Calculated properties

| crystal | symmetry | functional | superconducting critical temperature Tc at μ* = 0.10 [K] | superconducting critical temperature Tc at μ* = 0.16 [K] |
|---|---|---|---|---|
| Ta2GaC MAX phase | P63/mmc | r2SCAN | 1.3 | 0.31 |
| ScTe (scandium monotelluride) | P63/mmc | PBEsol+SOC | 0.00 | 0.00 |